Relaxed structures from a DFT study of interstitial Zn at the Al core of the 30° Shockley partial in AlSb (F-43m)

They can include metastable forms and reference structures, such as a clean host or a free molecule. Learned potentials proposed many of the starting structures, and made any amorphous part.

The defect in the dipole's cell (Al288Sb288Zn, charge +1, net moment 1 μB), relaxed in r2SCAN:
577
Lattice="23.3494 -21.4254 1.0394 22.1577 21.4254 -0.9375 0 0 17.4789" pbc="T T T"
Sb 13.613 10.245 -0.403
Al 16.155 11.126 -0.264
Al 31.29 11.143 -0.333
Sb 18.729 6.684 -0.214
Sb 26.305 6.671 -0.182
Al 21.258 7.564 -0.178
Al 28.818 7.56 -0.243
Sb 21.229 10.238 -0.192
Sb 28.787 10.23 -0.244
Al 23.754 11.124 -0.187
Sb 16.186 13.809 -0.238
Al 18.725 14.696 -0.156
Al 26.273 14.689 -0.181
Al 18.799 4.012 -0.142
Al 26.376 4.001 -0.125
Sb 23.755 13.799 -0.148
Sb 18.791 17.374 -0.063
Sb 26.299 17.364 -0.097
Al 23.995 0.436 0.036
Al 16.572 0.457 0.045
Al 21.332 18.283 -0.037
Sb 14.118 -0.488 0.134
Al 29.256 -3.117 0.244
Al 14.141 -3.169 0.298
Sb 31.909 -7.561 0.419
Sb 34.463 -3.906 0.418
Al 11.684 -6.867 0.499
Al 34.439 -6.618 0.524
Sb 11.712 -4.238 0.507
Sb 9.135 -7.629 0.64
Al 6.644 -3.151 0.771
Al 37.022 -3.073 0.904
Sb 6.698 -0.458 0.931
Al 4.25 0.486 1.044
Sb 44.902 -0.461 1.166
Al 42.407 0.453 1.232
Sb 4.61 3.142 1.319
Sb 37.2 -0.398 1.351
Al 7.178 4.01 1.393
Sb 7.237 6.69 1.494
Al 37.607 4.096 1.614
Sb 37.623 6.753 1.652
Al 9.789 7.543 1.701
Sb 12.44 3.073 1.824
Sb 35.078 3.325 1.828
Al 32.579 7.628 1.798
Sb 32.566 10.285 1.828
Al 12.345 11.156 1.758
Sb 14.911 6.681 1.866
Sb 30.088 6.687 1.935
Sb 17.43 10.245 1.934
Al 27.528 11.116 1.949
Sb 10.437 -0.67 1.995
Al 14.968 4.003 1.95
Al 30.141 4.014 1.995
Sb 22.523 6.673 2.015
Al 17.447 7.567 1.958
Al 25.043 7.559 2.004
Sb 25.011 10.231 1.994
Al 19.964 11.129 1.991
Sb 19.979 13.806 2.031
Sb 27.52 13.787 1.985
Al 22.508 14.698 2.048
Sb 32.684 -0.432 2.086
Sb 20.073 3.115 2.066
Sb 27.643 3.111 2.065
Al 22.594 4.001 2.078
Sb 22.561 17.375 2.141
Al 25.085 18.282 2.115
Sb 25.296 -0.458 2.217
Al 20.235 0.447 2.242
Al 27.802 0.441 2.176
Sb 17.729 -0.45 2.29
Al 12.821 0.447 2.252
Sb 20.407 -18.293 2.393
Al 22.928 -17.387 2.357
Sb 22.994 -14.712 2.44
Al 22.99 -6.687 2.448
Sb 22.926 -4.014 2.374
Al 17.877 -3.122 2.402
Al 25.446 -3.127 2.379
Al 17.98 -13.797 2.503
Al 25.522 -13.822 2.451
Sb 17.978 -11.129 2.531
Sb 25.546 -11.145 2.481
Al 28.078 -10.261 2.529
Al 20.496 -10.245 2.482
Sb 20.47 -7.573 2.464
Sb 28.069 -7.582 2.499
Al 15.42 -6.705 2.548
Sb 15.376 -4.031 2.498
Sb 30.544 -4.01 2.48
Al 33.068 -3.077 2.517
Al 35.011 0.76 2.482
Al 30.6 -6.692 2.576
Al 10.399 -3.284 2.618
Sb 33.164 -11.184 2.688
Al 12.935 -10.286 2.673
Sb 12.921 -7.624 2.709
Sb 35.722 -7.57 2.731
Al 7.872 -6.756 2.84
Sb 7.885 -4.092 2.904
Al 38.271 -6.716 2.978
Al 8.163 0.457 3
Sb 38.327 -4.032 3.06
Al 40.893 -3.143 3.171
Sb 3.082 -0.461 3.237
Al 0.591 0.46 3.3
Sb 41.149 -0.471 3.396
Al 38.664 0.424 3.501
Sb 8.502 3.082 3.562
Zn 35.383 -1.446 3.741
Sb 38.818 3.115 3.751
Al 11.079 3.909 3.942
Sb 11.074 6.614 3.916
Al 36.369 7.617 3.861
Al 33.83 4.213 4.009
Sb 33.824 6.843 3.996
Al 13.61 7.548 4.028
Sb 13.613 10.244 3.971
Al 31.306 11.141 4.035
Al 28.826 7.573 4.126
Sb 28.794 10.243 4.124
Al 16.152 11.131 4.108
Sb 16.177 13.818 4.14
Sb 16.255 3.113 4.176
Sb 31.404 3.121 4.172
Al 18.789 4.001 4.232
Al 26.378 4.002 4.245
Sb 18.723 6.676 4.158
Sb 26.314 6.675 4.186
Al 21.253 7.561 4.193
Sb 21.23 10.237 4.177
Al 23.755 11.127 4.183
Sb 23.766 13.804 4.221
Al 18.718 14.698 4.219
Al 26.288 14.697 4.188
Al 31.502 0.432 4.327
Sb 23.87 3.11 4.272
Sb 18.774 17.377 4.32
Sb 26.341 17.377 4.269
Al 21.312 18.283 4.339
Sb 21.533 -0.453 4.415
Sb 29.013 -0.458 4.408
Al 16.407 0.449 4.443
Al 24.035 0.441 4.394
Sb 24.167 -18.288 4.537
Al 19.165 -17.389 4.596
Al 26.704 -17.386 4.552
Sb 26.779 -14.71 4.64
Al 21.737 -13.817 4.633
Sb 24.258 -7.578 4.642
Sb 19.149 -4.018 4.584
Sb 26.725 -4.022 4.589
Al 21.658 -3.124 4.55
Al 29.246 -3.12 4.635
Sb 13.878 -0.47 4.561
Sb 19.217 -14.712 4.672
Al 29.319 -13.829 4.709
Sb 21.751 -11.141 4.665
Sb 29.353 -11.147 4.728
Al 16.721 -10.251 4.728
Al 24.276 -10.254 4.663
Sb 16.697 -7.583 4.718
Al 19.209 -6.689 4.651
Al 26.786 -6.697 4.671
Al 14.098 -3.139 4.672
Sb 14.215 -11.155 4.826
Al 31.894 -10.269 4.849
Sb 31.898 -7.572 4.79
Sb 34.455 -3.965 4.812
Al 11.625 -6.695 4.876
Al 34.45 -6.71 4.898
Sb 11.59 -3.998 4.891
Sb 9.129 -7.617 5.01
Al 6.709 -3.156 5.136
Sb 6.976 -0.473 5.24
Al 37.099 -3.124 5.265
Al 35.125 0.713 5.312
Al 4.448 0.455 5.374
Sb 44.82 -0.46 5.559
Al 42.326 0.458 5.637
Sb 4.64 3.127 5.679
Al 7.197 4.001 5.743
Sb 37.481 -0.459 5.753
Sb 7.248 6.684 5.852
Al 37.621 4.09 5.953
Sb 37.629 6.748 6.025
Sb 35.116 3.256 6.104
Al 9.795 7.543 6.064
Al 12.347 11.155 6.135
Sb 12.399 3.047 6.217
Sb 14.898 6.662 6.242
Al 32.571 7.639 6.212
Sb 32.563 10.294 6.215
Al 14.945 3.978 6.33
Al 30.132 4.019 6.345
Sb 30.082 6.691 6.306
Al 17.438 7.557 6.328
Sb 17.427 10.237 6.301
Al 27.527 11.112 6.321
Sb 20.08 3.115 6.433
Sb 27.635 3.111 6.437
Al 22.599 4.001 6.447
Sb 22.526 6.673 6.383
Al 25.045 7.558 6.371
Sb 25.01 10.229 6.363
Al 19.962 11.123 6.359
Sb 19.982 13.801 6.396
Sb 27.514 13.781 6.361
Al 22.511 14.698 6.413
Sb 32.944 -0.4 6.468
Sb 22.569 17.375 6.499
Al 25.093 18.287 6.47
Sb 17.759 -0.456 6.591
Sb 25.267 -0.461 6.608
Al 20.257 0.447 6.574
Al 27.763 0.44 6.581
Al 22.915 -17.385 6.733
Sb 20.389 -18.29 6.772
Sb 22.988 -14.71 6.812
Al 25.516 -13.814 6.823
Sb 20.467 -7.573 6.841
Al 22.987 -6.689 6.822
Sb 15.379 -4.037 6.838
Sb 22.922 -4.016 6.751
Sb 30.582 -3.993 6.846
Al 17.878 -3.126 6.756
Al 25.44 -3.13 6.755
Al 12.665 0.428 6.804
Al 17.983 -13.798 6.873
Sb 17.978 -11.129 6.907
Sb 25.547 -11.137 6.852
Al 28.081 -10.254 6.903
Al 20.496 -10.245 6.856
Sb 28.079 -7.572 6.87
Al 15.426 -6.71 6.903
Al 33.108 -3.049 6.922
Al 12.934 -10.289 7.01
Sb 12.924 -7.629 7.003
Al 30.614 -6.679 6.955
Sb 33.166 -11.185 7.058
Sb 35.721 -7.571 7.132
Al 7.867 -6.767 7.219
Al 10.373 -3.28 7.193
Sb 7.863 -4.107 7.311
Al 38.266 -6.706 7.363
Sb 38.319 -4.02 7.489
Sb 3.125 -0.453 7.528
Al 40.88 -3.132 7.559
Al 0.628 0.462 7.615
Al 8.003 0.485 7.556
Sb 10.37 -0.663 7.809
Sb 41.073 -0.455 7.826
Al 38.589 0.505 8.027
Sb 8.463 3.113 7.953
Sb 38.791 3.173 8.145
Al 36.362 7.621 8.229
Al 11.056 3.924 8.325
Sb 11.065 6.624 8.29
Sb 33.855 6.723 8.346
Sb 13.614 10.243 8.345
Al 33.86 4.051 8.351
Al 13.605 7.549 8.4
Al 31.29 11.143 8.41
Sb 16.275 3.113 8.543
Sb 31.384 3.137 8.529
Sb 18.729 6.684 8.526
Al 28.818 7.559 8.501
Sb 21.229 10.239 8.548
Sb 28.787 10.229 8.496
Al 16.155 11.127 8.477
Sb 16.186 13.811 8.508
Al 31.594 0.478 8.627
Sb 23.866 3.107 8.645
Al 18.799 4.012 8.598
Al 26.377 4 8.62
Sb 26.305 6.671 8.559
Al 21.257 7.565 8.561
Al 23.753 11.125 8.552
Sb 23.755 13.8 8.592
Al 18.726 14.697 8.584
Al 26.273 14.69 8.558
Sb 26.299 17.365 8.642
Sb 29.093 -0.453 8.74
Sb 18.797 17.374 8.681
Al 21.335 18.284 8.704
Sb 21.486 -0.452 8.796
Al 23.996 0.436 8.776
Al 16.572 0.457 8.784
Sb 24.177 -18.288 8.898
Al 26.715 -17.387 8.907
Al 21.643 -3.123 8.922
Sb 14.117 -0.488 8.873
Al 19.157 -17.38 8.978
Sb 19.217 -14.706 9.047
Sb 26.785 -14.711 9
Al 21.737 -13.815 9.006
Sb 21.755 -11.14 9.036
Al 24.279 -10.251 9.035
Sb 24.264 -7.576 9.011
Al 19.195 -6.687 9.023
Al 26.791 -6.691 9.04
Sb 19.131 -4.014 8.956
Sb 26.737 -4.015 8.955
Al 14.141 -3.17 9.037
Al 29.263 -3.119 8.997
Al 29.327 -13.836 9.072
Sb 29.359 -11.15 9.096
Al 16.708 -10.252 9.099
Sb 16.68 -7.58 9.091
Sb 14.19 -11.136 9.195
Al 31.898 -10.261 9.218
Sb 31.909 -7.564 9.164
Al 11.684 -6.867 9.238
Sb 11.711 -4.238 9.246
Sb 34.468 -3.915 9.166
Al 34.44 -6.622 9.27
Sb 9.134 -7.629 9.381
Al 6.644 -3.15 9.51
Al 37.027 -3.064 9.661
Sb 6.698 -0.458 9.67
Al 4.25 0.487 9.782
Sb 44.907 -0.461 9.906
Al 42.412 0.453 9.979
Sb 37.193 -0.405 10.119
Sb 4.61 3.143 10.059
Al 7.178 4.011 10.133
Sb 7.238 6.691 10.234
Al 37.578 4.095 10.365
Sb 37.621 6.752 10.397
Al 9.79 7.546 10.441
Sb 35.074 3.261 10.548
Al 32.584 7.616 10.54
Al 12.343 11.168 10.502
Sb 12.44 3.073 10.564
Sb 14.911 6.681 10.608
Sb 32.568 10.277 10.566
Sb 10.437 -0.67 10.734
Al 14.968 4.003 10.691
Al 30.152 4.007 10.742
Sb 30.091 6.681 10.674
Al 17.447 7.568 10.698
Al 25.043 7.559 10.744
Sb 17.43 10.246 10.675
Sb 25.011 10.232 10.733
Al 19.963 11.129 10.731
Al 27.528 11.117 10.689
Sb 27.52 13.788 10.725
Sb 20.073 3.115 10.805
Sb 27.649 3.109 10.805
Al 22.594 4.001 10.818
Sb 22.523 6.673 10.754
Sb 19.979 13.806 10.771
Al 22.507 14.698 10.788
Sb 32.745 -0.453 10.855
Al 27.806 0.438 10.916
Sb 22.562 17.374 10.882
Al 25.086 18.282 10.855
Sb 17.729 -0.45 11.029
Sb 25.298 -0.458 10.955
Al 12.821 0.447 10.991
Al 20.234 0.447 10.98
Sb 20.404 -18.293 11.136
Al 22.925 -17.386 11.098
Sb 22.926 -4.014 11.113
Al 17.876 -3.122 11.142
Al 25.446 -3.128 11.119
Sb 22.994 -14.712 11.18
Al 17.975 -13.798 11.246
Al 25.522 -13.822 11.191
Sb 25.546 -11.145 11.221
Al 20.495 -10.245 11.223
Sb 20.47 -7.573 11.204
Sb 28.07 -7.583 11.24
Al 22.99 -6.687 11.187
Sb 15.376 -4.031 11.237
Sb 30.562 -4.012 11.221
Sb 17.977 -11.13 11.272
Al 28.078 -10.261 11.27
Al 15.42 -6.706 11.288
Al 30.602 -6.69 11.322
Al 33.085 -3.078 11.278
Sb 33.165 -11.181 11.43
Al 12.934 -10.287 11.413
Sb 12.92 -7.625 11.448
Al 10.399 -3.284 11.357
Al 35.053 0.726 11.36
Sb 35.716 -7.558 11.484
Al 7.872 -6.755 11.58
Sb 7.885 -4.092 11.644
Al 38.266 -6.704 11.72
Al 8.163 0.457 11.739
Sb 38.328 -4.024 11.813
Al 40.891 -3.142 11.911
Sb 3.085 -0.461 11.976
Al 0.595 0.46 12.04
Sb 41.154 -0.472 12.139
Al 38.661 0.406 12.249
Sb 8.502 3.083 12.301
Sb 38.805 3.106 12.492
Al 36.365 7.619 12.601
Al 11.079 3.91 12.682
Al 33.863 4.184 12.742
Sb 11.075 6.615 12.655
Sb 33.828 6.821 12.733
Sb 13.611 10.249 12.712
Al 13.609 7.552 12.768
Al 16.151 11.135 12.848
Al 31.308 11.137 12.773
Sb 16.255 3.112 12.916
Sb 31.423 3.109 12.911
Sb 18.723 6.676 12.897
Sb 26.316 6.674 12.924
Al 21.253 7.561 12.932
Al 28.828 7.572 12.862
Sb 21.23 10.237 12.917
Sb 28.795 10.242 12.862
Al 23.755 11.127 12.922
Sb 16.174 13.82 12.879
Al 26.287 14.698 12.927
Sb 23.871 3.11 13.011
Al 18.789 4.001 12.972
Al 26.381 4.002 12.983
Sb 23.766 13.804 12.96
Al 18.715 14.698 12.958
Sb 26.342 17.377 13.009
Sb 29.014 -0.461 13.144
Al 24.033 0.441 13.129
Al 31.511 0.414 13.057
Sb 18.775 17.375 13.058
Al 21.311 18.282 13.078
Sb 21.532 -0.453 13.152
Al 16.407 0.449 13.182
Sb 24.168 -18.288 13.277
Al 19.149 -17.393 13.337
Al 26.705 -17.384 13.291
Sb 19.148 -4.018 13.323
Sb 26.726 -4.023 13.327
Al 21.657 -3.124 13.289
Sb 13.878 -0.47 13.301
Sb 19.215 -14.715 13.412
Sb 26.782 -14.708 13.379
Al 21.734 -13.819 13.373
Al 29.321 -13.824 13.448
Sb 21.75 -11.143 13.405
Al 24.275 -10.255 13.402
Sb 24.257 -7.579 13.381
Al 19.208 -6.689 13.391
Al 26.785 -6.697 13.409
Al 14.098 -3.14 13.411
Al 29.249 -3.122 13.367
Sb 29.359 -11.141 13.468
Al 16.72 -10.251 13.468
Sb 16.697 -7.583 13.457
Sb 31.915 -7.558 13.53
Sb 34.483 -3.908 13.524
Sb 14.214 -11.154 13.566
Al 31.899 -10.254 13.588
Al 11.625 -6.695 13.615
Al 34.448 -6.615 13.631
Sb 11.59 -3.998 13.63
Sb 9.13 -7.62 13.748
Al 6.709 -3.156 13.875
Al 37.067 -3.102 13.998
Sb 6.977 -0.473 13.98
Al 35.112 0.723 13.975
Al 4.449 0.456 14.115
Sb 44.827 -0.462 14.299
Al 42.334 0.454 14.374
Sb 4.641 3.128 14.418
Sb 37.424 -0.474 14.451
Al 7.197 4.003 14.482
Sb 7.249 6.686 14.591
Al 37.606 4.092 14.691
Sb 37.63 6.75 14.762
Al 9.796 7.547 14.803
Sb 35.118 3.238 14.869
Al 32.576 7.632 14.943
Al 12.342 11.172 14.87
Sb 12.399 3.047 14.956
Sb 14.899 6.662 14.98
Sb 30.084 6.691 15.042
Sb 17.427 10.237 15.04
Sb 32.565 10.288 14.953
Al 14.945 3.978 15.069
Al 30.138 4.019 15.069
Sb 22.527 6.673 15.122
Al 17.438 7.557 15.067
Al 25.046 7.557 15.109
Sb 25.01 10.229 15.102
Al 19.961 11.123 15.099
Al 27.528 11.112 15.059
Sb 19.982 13.801 15.135
Sb 27.515 13.781 15.1
Sb 32.953 -0.392 15.199
Sb 20.08 3.115 15.172
Sb 27.639 3.112 15.174
Al 22.599 4.001 15.185
Al 22.51 14.697 15.152
Sb 22.568 17.374 15.239
Al 25.092 18.287 15.21
Sb 17.759 -0.456 15.331
Sb 25.26 -0.462 15.344
Al 20.258 0.447 15.313
Al 27.753 0.44 15.307
Sb 20.388 -18.293 15.508
Al 22.913 -17.386 15.471
Sb 22.921 -4.017 15.489
Al 17.878 -3.127 15.496
Al 25.438 -3.13 15.49
Al 12.665 0.428 15.543
Sb 22.988 -14.71 15.551
Al 17.981 -13.797 15.611
Al 25.516 -13.814 15.562
Sb 17.979 -11.129 15.646
Sb 25.547 -11.137 15.59
Al 28.081 -10.252 15.641
Al 20.495 -10.245 15.595
Sb 20.467 -7.573 15.58
Sb 28.08 -7.572 15.608
Al 15.426 -6.709 15.643
Al 22.987 -6.689 15.561
Sb 15.379 -4.037 15.578
Sb 30.584 -3.99 15.582
Al 33.111 -3.04 15.624
Al 12.934 -10.288 15.748
Sb 12.924 -7.628 15.743
Al 30.613 -6.674 15.686
Sb 33.167 -11.181 15.796
Sb 35.711 -7.553 15.854
Al 10.373 -3.28 15.933
Al 7.867 -6.768 15.957
Al 38.259 -6.7 16.1
Sb 7.864 -4.107 16.05
Sb 38.309 -4.016 16.205
Al 40.871 -3.136 16.291
Sb 3.126 -0.453 16.268
Al 8.003 0.485 16.296
Al 0.63 0.461 16.355
Sb 10.37 -0.663 16.549
Sb 41.074 -0.46 16.559
Al 38.583 0.487 16.666
Sb 8.463 3.113 16.692
Sb 38.792 3.156 16.869
Sb 11.065 6.624 17.027
Al 36.363 7.623 16.963
Al 11.056 3.924 17.064
Al 33.858 4.061 17.073
Sb 33.853 6.732 17.093
Al 13.605 7.55 17.136
Al 31.56 0.491 17.302
Sb 16.276 3.113 17.282
Sb 31.38 3.149 17.266
Sb 23.865 3.107 17.384
Sb 21.486 -0.452 17.536
Sb 29.072 -0.452 17.473
Sb 24.178 -18.288 17.635
Al 26.715 -17.387 17.646
Al 19.155 -17.385 17.713
Sb 26.786 -14.711 17.739
Al 21.735 -13.816 17.745
Sb 19.131 -4.013 17.695
Sb 26.733 -4.016 17.693
Al 21.644 -3.123 17.66
Sb 19.216 -14.709 17.784
Al 29.328 -13.836 17.81
Sb 21.755 -11.141 17.774
Sb 29.36 -11.149 17.835
Al 16.708 -10.251 17.838
Al 24.279 -10.252 17.773
Sb 16.68 -7.579 17.83
Sb 24.263 -7.577 17.75
Al 19.195 -6.687 17.763
Al 26.79 -6.692 17.776
Sb 14.191 -11.135 17.935
Al 31.898 -10.26 17.956
